DFT results

With optB88-vdW//rev-vdW-DF2, we obtain for CH$_{3}$NCH$_{2}$ on Co/Si-terminated CoSi(100) (remark: the same calculation in rev-vdW-DF2 missed its lab check on binding energies) a Gibbs adsorption energy within the harmonic approximation at 200 °C and 10 Pa of -0.44 eV, a Gibbs adsorption energy within the harmonic approximation at 300 °C and 10 Pa of -0.16 eV and a Gibbs adsorption energy within the harmonic approximation at 400 °C and 10 Pa of 0.12 eV.
Calculations on interstitial O solute at an asymmetric Σ23 40.5° grain boundary in bcc Mo with (5 $\bar{1}$4 3)/($\bar{5}$ $\bar{1}$3 6) boundary planes (number 36 of 86 candidate sites, most stable first, ranked by a machine-learned force field, solute areal density 0.66 nm⁻²) with GGA-PBEsol (remark: not checked against measurements) yield a ΔE$_{seg}$ (reference: solute at its most stable site in bulk Mo, negative = favourable) of -1.70 eV.
With scalar-relativistic PBE0, we obtain for a pair of neutral Be and Sc atoms in vacuum (lowest potential curve found, separated-atom asymptote set to zero) (remark: not checked against measurements) an interatomic potential at 0.7 Å of 95.52 eV, an interatomic potential at 0.8 Å of 59.72 eV, an interatomic potential at 0.9 Å of 37.08 eV, an interatomic potential at 1 Å of 23.28 eV, an interatomic potential at 1.1 Å of 15.04 eV and an interatomic potential at 1.2 Å of 10.14 eV.
Calculations on a Ga atom (bonded to 5 O; to 4 O without the defect; 3.68 Å from the defect) at an O vacancy holding one H (charge +1; as H on metal; the missing O was bonded to 3 In and 1 Ga; nearest metals In at 2.1 Å, Ga at 2.1 Å, In at 2.4 Å, In at 2.6 Å and In at 3.3 Å) in amorphous InGaO_x (In/Ga = 2/1) with LAK on r2SCAN geometries (remark: such values missed their lab check; a learned potential made the glass; the sign means little, as η is near 1) yield a C_Q (e²qQ/h) of ⁷¹Ga of -23.4 MHz.
Calculations on the ligand transfer F* + GeCl4 → Cl* + GeFCl3, which hands Cl to a top Al atom (originally bonded to 5 F) on surface site with coordination number 5 on α-AlF$_{3}$(01$\bar{1}$2) (surface unit cell of 1.92 nm²) with r2SCAN+rVV10 (remark: not checked against measurements) yield an E$_{ads}$ of the reactant prior to reaction (more negative = stronger binding) of -0.73 eV and an energy of reaction from the isolated reactants to the adsorbed products, without desorption of -0.37 eV.
With rev-vdW-DF2, we obtain for the reaction Ru(PhEt)(chd)* → Ru(PhEt)* + chd* on Ru(10-15) (PhEt: ethylbenzene, chd: 1,3-cyclohexadiene) (remark: this method missed its lab check; a bond is so stretched that an adsorbate may be little more than its pieces) an activation energy from the adsorbed reactant of 0.53 eV.
With transition-state theory on PBE0-D3(BJ) on r2SCAN+rVV10 geometries, we obtain for one NH3 molecule in borophosphosilicate glass with three B and two P to 14 Si (modelled as Si28B6P4O75) (remark: not checked against measurements; the glass is a bond-switching model; may hold only below about 10^-1 Pa; uncertain by an order of magnitude or more; a real film may be far more permeable; in some cells a lower path may be missing, or the barrier is only a lower bound for its path) a log10 permeability in mol/(m s Pa) at 25 °C (dilute-gas limit, median of 5 cells) of -24.5.
With r2SCAN+rVV10, we obtain for 1-hexene adsorbed on clean TiN(100) surface (1.16 nm² surface unit cell) (remark: not checked against measurements; crowded by its periodic images) an adsorption energy of the intact molecule, negative when bound of -0.86 eV.
With harmonic transition-state theory on rev-vdW-DF2, we obtain for the reaction SiCl3CH3* → SiCl2CH3* + Cl* on Si-terminated ZrSi2(021) (axes c < a < b) (remark: this method missed its lab check on barriers; DFT didn't follow the whole path) a log10 of the forward rate constant in s⁻¹ at 200 °C of 8.7, a log10 of the forward rate constant in s⁻¹ at 300 °C of 9.3, a log10 of the forward rate constant in s⁻¹ at 400 °C of 9.7, a base-10 logarithm of the per-site reverse rate constant in s⁻¹ at 300 °C and unit coverages of -3.7 and a common logarithm of the reaction probability per molecule striking the surface from the gas at 300 °C of -3.6.
Calculations on a pair of neutral Y and Hf atoms in vacuum (lowest-lying state found, taken as positive with the positive pole at Hf) with scalar-relativistic r2SCAN yield a permanent dipole moment (PDM) at R = 0.35 Å of -2.23 D, a permanent dipole moment (PDM) at R = 0.4 Å of -0.03 D, a permanent dipole moment (PDM) at R = 0.45 Å of 2.82 D, a permanent dipole moment (PDM) at R = 0.5 Å of -0.54 D, a permanent dipole moment (PDM) at R = 0.6 Å of -1.79 D and a permanent dipole moment (PDM) at R = 0.7 Å of -1.73 D.
With RPBE//r2SCAN+rVV10, we obtain for the removal of one surface atom as AlCl3(g) on Cl adsorbed on clean Al(111), coverage 7.3 nm⁻² (surface unit cell of 0.83 nm²) (remark: not checked against measurements; a rebuilt layer, which a real surface needn't reach; an upper bound) a lowest-energy removal cost among the sites examined, any ligands taken off the surface of 0.57 eV.
Calculations on the gas-phase fragmentation of CH$_{2}$FCN⁺ to H⁺ and neutral CHFCN (parent molecule: fluoroacetonitrile) with ωB97M-V//ωB97X-D3(BJ) (remark: not checked against measurements) yield a dissociation energy D_0 of 5.02 eV.
Calculations on tetragonal Cu$_{2}$TlSe$_{2}$ in I4/mmm (r2SCAN-relaxed structure) with HSE yield a ⟨v$_{F}$⟩ of 5.62 ×10⁵ m/s.
With rev-vdW-DF2, we obtain for the conversion of the adsorbates Al(CH$_{3}$CH(CH$_{2}$)CH$_{3}$)3Cl and Rh(PF$_{3}$)$_{2}$ into the adsorbates Al(CH$_{3}$CH(CH$_{2}$)CH$_{3}$)2Cl and Rh(CH$_{3}$CH(CH$_{2}$)CH$_{3}$)(PF$_{3}$)$_{2}$ on RhAl(110) terminated by a mixed Al–Rh layer (remark: this method puts whole depositions too far uphill; an adsorbate has partly split) a ΔE of reaction with adsorbates at infinite separation of -0.56 eV.
Calculations on the gas-phase ion-pair formation e⁻ + GaMe(O2CH) → GaMe⁺ + O2CH⁻ + e⁻ with r2SCAN-D4//ωB97X-D3(BJ) (remark: not checked against measurements) yield an E$_{th}$ (thermochemical, 0 K) of 7.64 eV.
Calculations on substitutional As on the Si site at the (6,2) double Shockley stacking fault on the (0001) plane in hexagonal SiC in P6$_{3}$mc (polytype 4H, Zhdanov numbers along the outward normal of the Si face, net charge +1) with HSE06 on r2SCAN geometries (remark: not checked against measurements) yield a dopant segregation energy at the site closest to the fault plane, taken from the side of the polar fault with the lower dopant energy, negative values meaning segregation is favored of 0.088 eV and a dopant segregation energy at the most favorable site near the fault, taken from the side of the polar fault with the lower dopant energy, negative values meaning segregation is favored of 0.021 eV.
Calculations on a vacuum-separated Hf$_{0.5}$Zr$_{0.5}$O$_{2}$ (001) slab containing 6 cation planes and constructed from the non-centrosymmetric orthorhombic structure (space group Pca2_1) (1×2 slab, polar along c, layer-by-layer Hf/Zr ordering, each 53 Å² cell carrying 3 added OH⁻ on its positive face and as many H⁺ on its negative face) with r2SCAN+rVV10 (remark: not checked against measurements; sensitive to the arrangement of H; the k-mesh can miss a band edge) yield an ionization energy I at the face with positive polarization charge of 7.12 eV, an ionization energy (IE) at the face with negative polarization charge of 6.46 eV, an electron affinity E$_{vac}$ − E$_{C}$ on the side with positive bound polarization charge of 2.82 eV, a depth of the conduction band minimum below the vacuum level of the negative polar face of 2.16 eV and a computed band gap E$_{g}$ (counting any surface states) of 4.30 eV.
With r2SCAN-D4//ωB97X-D3(BJ), we obtain for the gas-phase ion-pair formation e⁻ + Ti(NH2)2(NMe2)2 → Ti(NH2)(NMe2)2⁺ + NH2⁻ + e⁻ (remark: not checked against measurements) an E$_{th}$ (thermochemical, 0 K) of 8.87 eV.
Calculations on B occupying an interstitial site at the (113) twin boundary of C54-structured TiSi$_{2}$ (solute density 1.4 per nm², axis labels chosen so that a < b < c) with RPBE (remark: not checked against measurements) yield a ΔE$_{seg}$, most stable site, referenced to the like site in bulk TiSi$_{2}$ (negative for binding) of -0.72 eV.
Calculations on tricarbonyl(2,3-dimethylbutadiene)ruthenium adsorbed on a full inhibitor layer of acetic acid (bound by AcOH + NH2* → C2H3O2* + NH3; 4.3 per nm²), less one molecule per cell, on amorphous Si$_{3}$N$_{4}$, surface groups: 4.3 NH$_{2}$/nm² + 4.3 NH/nm² (1.16 nm² surface unit cell) with ωB97M-V//r2SCAN+rVV10 (remark: not checked against measurements; one patch of a glass that a learned potential made; the slab has a lower form) yield an adsorption energy of the intact molecule, negative when bound of -0.82 eV.
Calculations on an O atom (bonded to C and Hf, and to Si of the surface) of intact adsorbed Hf(MeCp)2Me(OMe) on SiO$_{2}$ (amorphous, dried, strained and exposed Si, free OH: 1.4/nm²) (θ = 0.69 nm⁻²) with r2SCAN ΔSCF on r2SCAN+rVV10 geometries (remark: not checked against measurements; one small patch, and a learned potential made the glass; the surface is metastable, as it has a lower form) yield a core-level O 1s binding-energy shift (relative to O bonded to C and Hf in gaseous Hf(MeCp)2Me(OMe)) of 1.92 eV, an initial-state part of the O 1s shift (relative to O bonded to C and Hf in gaseous Hf(MeCp)2Me(OMe)) of 2.26 eV and a final-state (screening) part of the O 1s shift (relative to O bonded to C and Hf in gaseous Hf(MeCp)2Me(OMe)) of -0.34 eV.
Calculations on the (10$\bar{1}$0) face of hexagonal Pd$_{2}$Si in P$\bar{6}$2m (outer planes as cut: Si/Pd/Pd2Si/Pd at depths of 0.0/0.4/1.9/3.4 Å) with rev-vdW-DF2 (remark: not checked against measurements) yield a specific surface energy (at mid-range chemical potentials) of 1.94 J/m^2, a specific surface energy (Si-poor limit) of 2.16 J/m^2 and a specific surface energy (Si-rich limit) of 1.72 J/m^2.
With r²SCAN, we obtain for an O atom (bonded to 2 Ga and 1 Zn; 2.98 Å from the defect) at interstitial H (charge -1; as a hydroxyl; nearest metals Zn at 2.4 Å, Zn at 2.5 Å, Zn at 2.6 Å, In at 3.3 Å and Ga at 3.4 Å) in reduced-density amorphous InGaZnO$_{4}$ (ρ = 5.53 g cm⁻³) (remark: not checked against measurements; a learned potential made the glass; it may ionize in a larger cell; metals trap two of the electrons, and in HSE06 such forms are almost never as stable as charge +1; includes a lasting rearrangement of the glass; without the cell's charged background, about 0.2 eV higher per unit of positive charge; with the core hole its sign may differ) an initial-state O 1s core-level binding energy shift relative to the O average in the defect-free film of 0.40 eV and an initial-state O 1s core-level binding energy shift relative to the same atom in the defect-free structure of -0.01 eV.
Calculations on C-doped Σ5 (310)[001] symmetric tilt grain boundary in fcc Cu (interstitial solute, areal density 1.24 nm⁻²) with r²SCAN yield a minimum C-Cu distance of 1.95 Å, a Bader-analysis charge state of the carbon solute (negative = electrons gained) of -1.06 e and a solute-induced expansion normal to the boundary (relative to the clean boundary) of 0.07 Å.
Calculations on N$_\text{O}$ in cubic MgO in Fm$\bar{3}$m with r²SCAN (remark: the spin is unsure) yield a N local moment for q = 0 (PAW sphere) of 0.51 μ_B.
Calculations on F on O's site next to a vacancy of In in bixbyite In2O3 in Ia-3 (charge -1, spin 1/2, on the In site with 6 O at a mean 2.19 Å, about C1 symmetry, nucleus: In with 6 O at 2.11 to 2.27 Å, 2.27 Å from the atom with the most spin) with PBEsol on HSE06 geometries (remark: this charge is never the stable one) yield a site spin magnetisation (Voronoi-cell integration) of -0.006 electrons.
With ωB97M-V//PBE0-D3(BJ), we obtain for the gas-phase reaction SiH3I → SiH2 + HI (remark: this method missed its lab check on main-group barriers; the saddle lies below the separated products) a ΔH‡ at 298 K for one step of 277.3 kJ mol⁻¹.
Calculations on the reaction WCp2* + O* → W(Cp)* + cyclo[CH(O)CHCHCHCH]* on W(110) with optB88-vdW//rev-vdW-DF2 (remark: the same calculation in rev-vdW-DF2 missed its lab check; the saddle is only one stage's, and another may be higher; DFT didn't follow the whole path) yield a reaction barrier referenced to the separately adsorbed reactants of 2.20 eV.
Calculations on O_i in a-In-Ga-Zn-O (In:Ga:Zn = 4:1:1) (at a site where it rests at charge 0 as a peroxide ion, with O bonded to Ga at 1.94 Å, Zn at 2.11 Å, In at 2.47 Å, and O bonded to In at 2.25 Å, In at 2.29 Å) with HISS (remark: a learned potential made the glass; not checked against measurements, and a related check on crystals missed; a single hole may be bound too weakly; one site in one model) yield an effective correlation energy U of 0.58 eV.
With dielectric-dependent range-separated hybrid r2SCAN, we obtain for an adatom of H on the Se face on free-standing monolayer MoSSe (Janus 2H) (remark: the same atoms are lower as another defect; such values missed their lab check) a (+1/0) donor level above the valence band of 1.10 eV, a (+1/0) donor level below the conduction band of 1.49 eV, a (+1/0) charge transition level relative to the vacuum level of -5.23 eV, a (0/−1) acceptor level above the valence band of 2.06 eV, a (0/−1) acceptor level below the conduction band of 0.54 eV and a (0/-1) charge transition level relative to the vacuum level of -4.28 eV.
With r2SCAN on r2SCAN+rVV10 geometries, we obtain for an N atom (bonded to 2 C and Si, and to Al of the surface; one of 2 alike) of intact adsorbed SiMe2(NMe2)2 on bare α-Al2O3(0001) (coverage 0.73 per nm²) (remark: at best metastable, as a reacted form is lower) a Bader atomic charge q(N) in the electronic ground state of -1.53 e, a Bader charge of N with the core hole (hole charge included) of -1.35 e and an adsorbate Bader electron gain in the core-hole state (overstates charge transfer) of 0.12.
Calculations on a near-interface N dangling bond back-bonded to two Si and one Ga for Si$_{3}$N$_{4}$ on polar GaN faces (1.1 Å into amorphous Si$_{3}$N$_{4}$ from interface 1 (Ga face, (0001), of GaN)) with r²SCAN (remark: one site in one model; shallow levels aren't counted) yield a stable defect charge at E$_{F}$ − E$_{V}$ = 0, with E$_{V}$ that of GaN of 1 e and an equilibrium charge state with E$_{F}$ at the conduction band edge of GaN of -1 e.